Simulation summary

According to PET-OMAD-S (machine-learned potential), Ga₂AlBN₄ [R3m] has a lowest optical phonon at the zone centre (negative if imaginary) of 103.2 cm⁻¹.
According to r2SCAN+D4, CsAcTeSe [R3m] (+1% uniaxial strain along [11-20]) has a lowest optical phonon at the zone centre (negative if imaginary) of 47.03 cm⁻¹, a mean electronic relative permittivity of 4.797 and a long-wavelength refractive index (mean over directions) of 2.190.
According to DFT-HSE06, Ta2CoRu5 [I4/mmm] (at 1.5 GPa) has a lowest optical phonon at the zone centre (negative if imaginary) of 72.60 cm⁻¹.
At the DFT-PBEsol level, Zn₂Ge [Fm3̄m] shows a lowest optical phonon at the zone centre (negative if imaginary) of 127.9 cm⁻¹.
At the DFT-HSE06 level, LiAgIn₂S₄ [I4̄] shows a lowest optical phonon at the zone centre (negative if imaginary) of 56.39 cm⁻¹.
At the PET-MAD-S 1.6 (machine-learned potential) level, MoTiSiGe3 [C2] (-0.75% biaxial strain in the (010) plane) shows a lowest optical phonon at the zone centre (negative if imaginary) of 119.9 cm⁻¹.
At the DFT-PBEsol level, NaRhS₂ [P3̄m1] (+1% strain applied along the [112̄0] axis) shows a lowest optical phonon at the zone centre (negative if imaginary) of 122.5 cm⁻¹.
According to DFT-PBEsol, Cs2NaRhF6 [Fm-3m] (+1.5% biaxial strain in the (001) plane) has a lowest optical phonon at the zone centre (negative if imaginary) of 69.41 cm⁻¹, a mean electronic relative permittivity of 2.599, a long-wavelength refractive index (mean over directions) of 1.612 and a birefringence (extraordinary less ordinary index) of -0.003.
At the DFT-PBEsol level, α-BaZrP₂O₈ shows a lowest optical phonon at the zone centre (negative if imaginary) of 23.04 cm⁻¹.
At the DFT-PBEsol level, Nb2Pd [I4/mcm] (-2.4% biaxial strain in the (001) plane, other dimensions held) shows a lowest optical phonon at the zone centre (negative if imaginary) of 89.51 cm⁻¹.
According to DFT-PBEsol, Al₄N₃P [Cm] (shear strain of +1.5% between the [010] and [100] directions) has a lowest optical phonon at the zone centre (negative if imaginary) of 140.6 cm⁻¹.
At the DFT-PBEsol level, Zn₂HfO₄ [Imma] shows a lowest optical phonon at the zone centre (negative if imaginary) of 44.26 cm⁻¹, a mean electronic relative permittivity of 4.510 and a long-wavelength refractive index (mean over directions) of 2.124.
At the DFT-PBEsol level, RbBa₂TaO₅ [Immm] (-0.8% (010) biaxial strain) shows a lowest optical phonon at the zone centre (negative if imaginary) of 53.18 cm⁻¹, a mean electronic relative permittivity of 4.228 and a long-wavelength refractive index (mean over directions) of 2.056.
At the DFT-PBEsol level, TlFeB2O6 [R-3] (on the lattice of InFeB2O6) shows a lowest optical phonon at the zone centre (negative if imaginary) of 135.7 cm⁻¹.
At the MACE-MPA-0 (machine-learned potential) level, D022 TiAl3 [I4/mmm] shows a lowest optical phonon at the zone centre (negative if imaginary) of 192.7 cm⁻¹.
At the HSE06+D3(BJ) level, Hf2TiS5Se [Cm] (+3% uniaxial strain along [100]) shows a lowest optical phonon at the zone centre (negative if imaginary) of 52.53 cm⁻¹.
According to DFT-PBEsol, scheelite-type HfSiO4 [I41/a] has a lowest optical phonon at the zone centre (negative if imaginary) of 148.6 cm⁻¹, a mean electronic relative permittivity of 4.368, a long-wavelength refractive index (mean over directions) of 2.090 and a birefringence (extraordinary less ordinary index) of -0.015. In experiments on HfSiO4 (phase not stated), the electronic permittivity is 3.8.
At the SevenNet-0+D3(BJ) (machine-learned potential) level, CsCd₄P₂As [P4/mmm] shows a lowest optical phonon at the zone centre (negative if imaginary) of 34.12 cm⁻¹.
According to DFT-PBEsol, Be3ZnSeTe3 [R3m] has a lowest optical phonon at the zone centre (negative if imaginary) of 42.76 cm⁻¹, a mean electronic relative permittivity of 7.590, a long-wavelength refractive index (mean over directions) of 2.755 and a birefringence (extraordinary less ordinary index) of 0.011.
At the DFT-PBEsol level, Cs₂NaAsBr₆ [Fm3̄m] shows a lowest optical phonon at the zone centre (negative if imaginary) of 10.43 cm⁻¹.
According to DFT-r2SCAN, InSnSb [P3m1] (-1.5% uniaxial strain along [0001]) has a lowest optical phonon at the zone centre (negative if imaginary) of 76.91 cm⁻¹.
According to EAM (force field), L10 NiFe [P4/mmm] (+1% biaxial strain in the (110) plane) has a lowest optical phonon at the zone centre (negative if imaginary) of 320.7 cm⁻¹.
At the DFT-r2SCAN level, Sn5SSe4 [C2/m] shows a lowest optical phonon at the zone centre (negative if imaginary) of -59.86 cm⁻¹.
According to DFT-r2SCAN, KSrRhH₆ [F4̄3m] has a lowest optical phonon at the zone centre (negative if imaginary) of 120.6 cm⁻¹, a mean electronic relative permittivity of 3.393, a long-wavelength refractive index (mean over directions) of 1.842 and a birefringence (extraordinary less ordinary index) of 0.000.